Calculated properties

MgO (Fm-3m), vacancy of Mg, charge -2; r²SCAN; average partial charge from Bader analysis of 6 oxygen atoms 2.2 Å away from the defect center -1.64 e; average partial charge from Bader analysis of 10 magnesium atoms 2.9 Å away from the defect center 1.67 e; average partial charge from Bader analysis of 2 magnesium atoms 4.2 Å away from the defect center 1.66 e
clean (111) facet of Cu$_{2}$O, ordered monolayer of the sulfonic acid C10H5F17O3S (R-SO3H → RSO3* + H*, R = 1H,1H,2H,2H-perfluorodecyl, H* on a surface anion), grafting density 1.61 molecules/nm², 1 per simulation cell; optB88-vdW on rev-vdW-DF2 geometries (remark: this kind of calculation missed its lab check; such changes were mostly too negative; a non-stoichiometric surface may be more stable; includes a rearrangement of the surface); WF shift vs. uncoated substrate (flat-band vacuum-level step) 0.20 eV
aqueous cleavage of the Zn-O bond of Zn(OH)(H2O)2-OZn(OH)(H2O)2 (a cluster model of an oxide of In, Ga, Zn or Sn, such as IGZO or ITO) by H2O2 (keeping its O-O bond), 3 additional explicit waters, etchant concentration 1 mol/L, via initial coordination of the entering group to the metal; ωB97M-V/SMD//B3LYP-D4 (remark: this method missed its lab check; the metal has fewer neighbors than in many solids, so may react far more easily than its film; the metal may hold too few waters; ωB97M-V's barriers on metals are below measured ones; forms with a further bridge, which can be much lower, were left out); gas-phase electronic term ΔE‡_gas of the Gibbs energy of activation at 25 °C 43.2 kJ mol⁻¹; continuum solvation term of the activation Gibbs energy ΔG‡ at 25 °C -6.4 kJ mol⁻¹; zero-point correction to the Gibbs free energy barrier at 25 °C -5.9 kJ mol⁻¹; ΔH$_{therm}$ contribution to ΔG‡(25 °C) 1.2 kJ mol⁻¹; entropic contribution (−TΔS‡) to the Gibbs free energy of activation at 25 °C -3.9 kJ mol⁻¹
Mg/Ta co-substituted wurtzite AlN with cation-site fractions of 16.7% Mg and 8.33% Ta, film orientation (0001), -3% biaxial strain, Al$_{36}$Mg$_{8}$Ta$_{4}$N$_{48}$ simulation cell, one quasi-random structure; r²SCAN+rVV10 (remark: this method missed its lab check); basal-plane high-frequency permittivity ε$_{∞}$,11, 3 ∥ c 4.54; high-frequency dielectric constant parallel to the c axis 4.81
one W atom on free-standing monolayer 1T-PtSe2 with one Se vacancy in the upper face; HSE06+rVV10 on r²SCAN+rVV10 geometries (remark: not checked against measurements; may not be converged; a trap on the path costs more to leave; from below, a trap on the path costs more to leave; assumes that the spin changes freely); activation energy for passing through the sheet from above, starting from the landing site 3.24 eV; permeation barrier through the sheet from the lower side, relative to the adsorption site where the atom lands 0.05 eV
the gas-phase dissociative ionization e⁻ + MoO2Cl2(AsH3) → MoOCl2(AsH3)⁺ + O + 2 e⁻; PBE0-D3(BJ)//ωB97X-D3(BJ) (remark: not checked against measurements); thermodynamic threshold energy at 0 K 12.79 eV
gas-phase reaction SnMe(NH2)3 → Sn(NH2)3 + Me; r²SCAN-D4//PBE0-D3(BJ); BDE_298 235.5 kJ mol⁻¹
removal of one fluorine atom from an isolated SiFBr$_{2}$I molecule to leave SiBr$_{2}$I; ωB97M-V//ωB97X-D3(BJ) (remark: not checked against measurements); bond cleavage energy at 0 K 6.34 eV
tetragonal Au2 In1 Lu2 (P4/mbm), cell and coordinates from the r²SCAN meta-GGA; r²SCAN; average Fermi velocity 6.22 ×10⁵ m/s
beta-silicon nitride, complex of C substituting for Si and the O interstitial, charge -1, spin 1/2, about C1 symmetry, nucleus: N with 2 Si at 1.71 Å, with the most spin; HSE (remark: this charge is never the stable one); isotropic part of the nitrogen-14 hyperfine tensor 25.1 MHz; b(¹⁴N) in A∥ = a + 2b 37.2 MHz; ¹⁴N nuclear quadrupole coupling constant 5.37 MHz; quadrupolar asymmetry parameter η$_{Q}$ 0.69; net unpaired spin inside the atomic Voronoi polyhedron 0.787 electrons; site-projected net spin of s character (PAW sphere) 0.019 electrons
amorphous InGaZnO$_{4}$ with a low mass density of 5.24 g cm⁻³, O atom (bonded to 1 In and 2 Ga; 2.97 Å from the defect) at an O vacancy holding one H (charge +1; as H on metal; the missing O was bonded to 2 Ga and 2 Zn; nearest metals Ga at 1.8 Å, Ga at 1.9 Å, Zn at 2.6 Å, Zn at 3.3 Å and Zn at 3.6 Å); LAK on r²SCAN geometries (remark: such values missed their lab check; a learned potential made the glass); electric quadrupole coupling constant C_Q of the O-17 nucleus 4.69 MHz
gas-phase electron-impact dissociative ionization e + SnF$_{2}$Br → SnF$_{2}$⁺ + Br + 2e; r²SCAN-D4//ωB97X-D3(BJ) (remark: not checked against measurements); thermodynamic threshold energy at 0 K 12.21 eV